Computed values

amorphous In-Ga-Zn-O (In:Ga:Zn = 1:3:6), O atom (bonded to 4 Zn; 2.94 Å from the defect) at interstitial H (charge -1; as H on metal; nearest metals Zn at 1.7 Å, Zn at 1.7 Å, Ga at 2.9 Å, Zn at 3.1 Å and Ga at 3.4 Å); LAK on r2SCAN geometries (remark: such values missed their lab check; a learned potential made the glass; usually not the lowest form at this charge); C_Q (e²qQ/h) of ¹⁷O -2.08 MHz